DFT results

Compound; System; Functional; Remark; Result
W (110)/ML ZrNCl contact; -; r2SCAN+rVV10; -; "unrelaxed work of separation 0.415 J/m²; spacing 3.036 Å; work function of the contact 5.007 eV; change of vacuum level on adding the sheet -0.329 eV"
P4/nmm LaSF(001) on R-3m Ba3V2O8(0001); -; r2SCAN+rVV10; -; "work of separation 0.28 J/m²; shortest distance across 3.32 Å; interface dipole 0.75 eV"
amorphous Ta0.8La0.2O2.3/4H-SiC gate stack; -; r2SCAN with hybrid band edges; "a learned potential made the glass; this method failed a lab check: barrier for electrons"; electron barrier 0.462 eV
cubic AlAs (110) covered by trigonal BaMg2Bi2 (0001); -; r2SCAN+rVV10 with HSE06 band edges; -; "valence offset (film less substrate) 1.29 eV; conduction offset (film less substrate) -0.12 eV"
orthorhombic CoB (001) on a trigonal ZrSe2 (0001) substrate; -; r2SCAN+rVV10 with HSE06 band edges; this method failed a lab check: a barrier's change between two metals on one substrate; "electron barrier 0.16 eV; hole barrier 0.68 eV"
cubic SiGe (110) covered by cubic CuCl (110), coincidence cell 2; -; r2SCAN+rVV10; this method missed its lab check; "valence offset (film less substrate) 0.11 eV; conduction offset (film less substrate) 0.33 eV"
interstitial F at the SiO2/Si(001) interface, model with a dimer; 1.69·10¹⁴ at./cm²; DFT-HSE06; "energies inside the insulator are largely the cost of charging the slab; a lone dopant may differ; an idealized interface; this method failed its lab check"; "energy relative to the main interface site (as an interstitial, in the interior of Si) 1.96 eV; energy relative to the main interface site (as an interstitial, in the interface) 0.00 eV; energy relative to the main interface site (in place of O, in the interface) -0.10 eV"
V3Rh/ZnO (000-1) contact; -; DFT-r2SCAN; -; interface energy -0.75 J/m²
cubic YSb (100)/orthorhombic GeS (100) interface; -; r2SCAN+rVV10; -; "shortest distance across 2.81 Å; interface dipole -0.25 eV"
cubic TiW (111) [bcc (111)]/rhombohedral InGaZnO4 (11-20) interface; -; r2SCAN+rVV10; this method failed a lab check: work of separation; work of separation 3.42 J/m²
CrNb/amorphous HfSiO4 gate stack; -; r2SCAN with HSE06 band edges; "a learned potential made the glass; doubtful"; hole barrier 4.784 eV
I-42d ZnSnP2(100) on P-4m2 InGaP2(001) [zincblende (100)], fit 2; -; r2SCAN+rVV10 with HSE06 band edges; not checked against measurements; "valence offset (film less substrate) 0.06 eV; conduction offset (film less substrate) -0.01 eV"
junction between PbSn0.75Ti0.25O3 and CaZrO3 (substrate: LaInO3(001)); -; a dielectric-dependent hybrid + spin-orbit coupling; -; "hole barrier from the first layer into the second 0.876 eV; theoretical first layer's gap 3.311 eV; theoretical second layer's gap 5.945 eV"
amorphous Si0.7Zr0.3O2 on GaN; -; r2SCAN with hybrid band edges; a learned potential made the glass; hole barrier 1.869 eV
rhombohedral ZnSnF6 (01-12) covered by cubic Mg2Sn (111); -; r2SCAN+rVV10 with HSE06 band edges; -; "valence offset (film less substrate) 5.91 eV; conduction offset (film less substrate) -0.37 eV"
cubic Si (100)/cubic CdSe (100) interface; -; r2SCAN+rVV10; -; "work of separation 1.58 J/m²; shortest distance across 2.28 Å; interface dipole -0.48 eV"